[r2SCAN] Ti₄Co₇Ge₆ (space group Im3̄m): electronic density of states near the Fermi level (within about 0.4 eV) = 0.734 states/eV per atom
[PBEsol] SrMg5Zn2 (space group Immm), Cu substituting for Mg (10-fold site), 1 in 15: electronic density of states near the Fermi level (within about 0.4 eV) = 0.479 states/eV per atom
[LDA] La₄GeAsS₂ (space group P2/m), neutral Ge-on-As antisite defect, 32-atom supercell: electronic density of states near the Fermi level (within about 0.4 eV) = 0.283 states/eV per atom
[HSE06] LaAu2ZnAl2 (space group C2/m): electronic density of states near the Fermi level (within about 0.4 eV) = 0.397 states/eV per atom
[WC] indium monoantimonide-IV (space group Cmcm), Ti at the In position (site 1 of 2), 1/12 substitution: electronic density of states near the Fermi level (within about 0.4 eV) = 0.460 states/eV per atom
[r2SCAN+rVV10] δ-tungsten mononitride, Se at the N position, 1/18 substitution: electronic density of states near the Fermi level (within about 0.4 eV) = 0.478 states/eV per atom
[HSE06] Ni3B (space group P1): electronic density of states near the Fermi level (within about 0.4 eV) = 0.451 states/eV per atom
[PBEsol] TaPd₉Ga₂ (space group P4/mmm), Al at the Ga position, 1/8 substitution: electronic density of states near the Fermi level (within about 0.4 eV) = 0.491 states/eV per atom
[LDA] Sr₃ScIn₁₂ (space group P4/mmm), neutral In-on-Sr antisite defect (site 1 of 2), 32-atom supercell: electronic density of states near the Fermi level (within about 0.4 eV) = 0.523 states/eV per atom
[PBEsol] Hf3Ti2In3 (space group P63/mcm): electronic density of states near the Fermi level (within about 0.4 eV) = 1.046 states/eV per atom, isotropic shear modulus μ (Hill approximation) = 52.16 GPa, aggregate Young's modulus Y (VRH) = 135.9 GPa, second-order elastic constant C11 = 195.2 GPa, second-order elastic constant C12 = 104.2 GPa, second-order elastic constant C13 = 65.97 GPa
[r2SCAN] Sr₃Au₂In₇ (space group C2/m), Ga at the In position (7-fold site), 1/21 substitution: electronic density of states near the Fermi level (within about 0.4 eV) = 0.391 states/eV per atom
[r2SCAN] Pd₆Ag₂B (space group Fm3̄m), neutral B vacancy, 36-atom supercell (remark: doubtful): electronic density of states near the Fermi level (within about 0.4 eV) = 0.637 states/eV per atom
[PBEsol] AgCu9 (space group Cmmm), neutral C interstitial, 50-atom cell: electronic density of states near the Fermi level (within about 0.4 eV) = 0.295 states/eV per atom
[HISS] Zr₂W₂C₃ (space group R3̄m), Fe at the W position, 1/8 substitution: electronic density of states near the Fermi level (within about 0.4 eV) = 0.199 states/eV per atom, spin polarization near the Fermi level = 0.95 %, net spin magnetisation per cell = 2.97 μB, highest spin magnetic moment among all atomic sites = 3.203 μB
[HSE06] Y8Sn5Bi (space group I-4), neutral Sn vacancy (site 2 of 2), 28-atom cell: electronic density of states near the Fermi level (within about 0.4 eV) = 0.695 states/eV per atom
[BLYP] Co₂HfSi₂ (space group I4/mmm), Ga at the Co position, 1/10 substitution: electronic density of states near the Fermi level (within about 0.4 eV) = 0.565 states/eV per atom
[HSE06] Hf₂TiPt₉ (space group P4/mmm): electronic density of states near the Fermi level (within about 0.4 eV) = 0.206 states/eV per atom
[optPBE-vdW] V₂RuIrRh₈ (space group C2/m): electronic density of states near the Fermi level (within about 0.4 eV) = 0.999 states/eV per atom
[mBEEF] CrIr₅ (space group Amm2), neutral Cr-on-Ir antisite defect (site 1 of 5), 36-atom supercell: electronic density of states near the Fermi level (within about 0.4 eV) = 0.881 states/eV per atom
[HSE06] CaLaNi₄Ge₂ (space group P6̄m2), neutral Ca-on-La antisite defect, 32-atom supercell: electronic density of states near the Fermi level (within about 0.4 eV) = 0.446 states/eV per atom
[r2SCAN+SOC] SrPtNiGa₂ (space group P4/nmm), neutral Sr self-interstitial, 30-atom supercell: electronic density of states near the Fermi level (within about 0.4 eV) = 0.501 states/eV per atom
[HSE06] LaZn2GaGe (space group Cmme), Al substituting for Ge, 1 in 6: electronic density of states near the Fermi level (within about 0.4 eV) = 0.185 states/eV per atom
[r2SCAN] Sr2In2Al (space group C2/m), neutral H interstitial, 30-atom cell: electronic density of states near the Fermi level (within about 0.4 eV) = 0.452 states/eV per atom
[HSE06] ScSnO2 (space group R-3m), As substituting for Sn, 1 in 7: electronic density of states near the Fermi level (within about 0.4 eV) = 0.118 states/eV per atom